Computed values

crystal, space group, case, theory, calculated widest gap near the Fermi level [eV], calculated gap between filled and empty levels [eV]
Al5P4As, R3m, -, r2SCAN, 1.657, 1.657
CdHgZnSe3, "Imm2, orthorhombic", "point defect V_{Zn} (q = 0), 30-atom host supercell", PBE, 0.361, 0.000
ordered WSSe0.5Te0.5, "P3m1, trigonal", "point defect Mo_{W} (next to 3 S and 3 Te), 1 out of 8", HSE06@PBE, 1.082, 1.082
Sc5Al2N7, "R-3m, rhombohedral", "point defect O_{N} (site 3 of 4), 14.3% O-doped", PBEsol, 0.534, 0.000
ScAlO3, "R3c, rhombohedral", "point defect H_{i} (q = 0), 70-atom host supercell", PBEsol, 4.792, 0.000
YSc2InN4, "I-4m2, tetragonal", -, WC, 0.689, 0.689
BiSbSeTe2, -, "point defect As_{Te} (next to 2 Bi and 1 Sb) in a sheet, 1 out of 8", PBE, 0.651, 0.000
GeSi2N4, Pm, -, HSE06, 4.938, 4.938